DFT results

At the scalar-relativistic LDA level, a two-atom system of uncharged S and Cu in free space (lowest electronic state found, relative to the separated-atom limit) (remark: not checked against measurements) shows an interaction energy (0.2 Å apart) of 8792.6 eV, an interaction energy (0.25 Å apart) of 5492.1 eV, an interaction energy (0.3 Å apart) of 3574.2 eV, an interaction energy (0.35 Å apart) of 2393.5 eV, an interaction energy (0.4 Å apart) of 1659.9 eV and an interaction energy (0.45 Å apart) of 1193.7 eV.
At the scalar-relativistic LDA level, a two-atom system of uncharged F and As in free space (lowest electronic state found, relative to the separated-atom limit) (remark: not checked against measurements) shows an interaction energy (0.15 Å apart) of 9922.1 eV, an interaction energy (0.2 Å apart) of 5691.3 eV, an interaction energy (0.25 Å apart) of 3645.2 eV, an interaction energy (0.3 Å apart) of 2410.7 eV, an interaction energy (0.35 Å apart) of 1629.5 eV and an interaction energy (0.4 Å apart) of 1134.2 eV.
At the scalar-relativistic CCSD(T) level, a two-atom system of uncharged Te and Cs in free space (lowest electronic state found, relative to the separated-atom limit) (remark: not checked against measurements) shows an interaction energy (2.4 Å apart) of 0.984 eV, an interaction energy (2.6 Å apart) of -0.660 eV and an interaction energy (2.8 Å apart) of -1.511 eV.
At the scalar-relativistic r2SCAN level, a two-atom system of uncharged In and Sb in free space (lowest electronic state found, relative to the separated-atom limit) (remark: not checked against measurements) shows an interaction energy (0.8 Å apart) of 708.3 eV, an interaction energy (0.9 Å apart) of 452.8 eV, an interaction energy (1 Å apart) of 288.1 eV, an interaction energy (1.1 Å apart) of 182.7 eV, an interaction energy (1.2 Å apart) of 116.5 eV and an interaction energy (1.3 Å apart) of 74.95 eV.
According to scalar-relativistic CCSD(T), a two-atom system of uncharged Sn and Pb in free space (lowest electronic state found, relative to the separated-atom limit) (remark: not checked against measurements; lacks spin-orbit coupling, which matters here) has an interaction energy (2 Å apart) of 3.016 eV, an interaction energy (2.2 Å apart) of 0.092 eV and an interaction energy (2.4 Å apart) of -1.438 eV.
According to scalar-relativistic PBE0, an isolated pair of neutral Si and Se atoms (lowest electronic state found, relative to the separate atoms) (remark: not checked against measurements) has an interaction energy (1.8 Å apart) of -4.214 eV and an interaction energy (2 Å apart) of -5.447 eV.
At the scalar-relativistic PBE0 level, an isolated pair of neutral Y and Re atoms (lowest electronic state found, relative to the separate atoms) (remark: not checked against measurements; lacks spin-orbit coupling, which matters here) shows an interaction energy (1.8 Å apart) of 1.436 eV, an interaction energy (2 Å apart) of -1.230 eV and an interaction energy (2.2 Å apart) of -2.127 eV.
According to scalar-relativistic LDA, a two-atom system of uncharged Nb and Ta in free space (lowest electronic state found, relative to the separated-atom limit) (remark: not checked against measurements) has an interaction energy (0.8 Å apart) of 588.9 eV, an interaction energy (0.9 Å apart) of 348.4 eV and an interaction energy (1 Å apart) of 206.8 eV.
According to scalar-relativistic Hartree-Fock, an isolated pair of neutral Mg and Rh atoms (lowest electronic state found, relative to the separate atoms) (remark: not checked against measurements) has an interaction energy (1.1 Å apart) of 59.82 eV, an interaction energy (1.2 Å apart) of 38.82 eV, an interaction energy (1.3 Å apart) of 25.44 eV, an interaction energy (1.4 Å apart) of 16.95 eV, an interaction energy (1.5 Å apart) of 11.56 eV and an interaction energy (1.6 Å apart) of 7.808 eV.
At the scalar-relativistic PBE0 level, a two-atom system of uncharged Si and Cd in free space (lowest electronic state found, relative to the separated-atom limit) (remark: not checked against measurements) shows an interaction energy (0.5 Å apart) of 1252.2 eV, an interaction energy (0.6 Å apart) of 722.2 eV, an interaction energy (0.7 Å apart) of 445.6 eV, an interaction energy (0.8 Å apart) of 280.9 eV, an interaction energy (0.9 Å apart) of 172.5 eV and an interaction energy (1 Å apart) of 107.3 eV.
At the scalar-relativistic LDA level, an isolated pair of neutral C and Pb atoms (lowest electronic state found, relative to the separate atoms) (remark: not checked against measurements) shows an interaction energy (0.2 Å apart) of 7778.7 eV, an interaction energy (0.25 Å apart) of 4841.6 eV, an interaction energy (0.3 Å apart) of 3173.1 eV, an interaction energy (0.35 Å apart) of 2147.5 eV, an interaction energy (0.4 Å apart) of 1505.8 eV and an interaction energy (0.45 Å apart) of 1088.8 eV.
According to scalar-relativistic MP2, a two-atom system of uncharged He and Br in free space (lowest electronic state found, relative to the separated-atom limit) (remark: not checked against measurements) has an interaction energy (1.3 Å apart) of 6.056 eV, an interaction energy (1.4 Å apart) of 4.326 eV, an interaction energy (1.5 Å apart) of 3.093 eV, an interaction energy (1.6 Å apart) of 2.208 eV, an interaction energy (1.8 Å apart) of 1.115 eV and an interaction energy (2 Å apart) of 0.549 eV.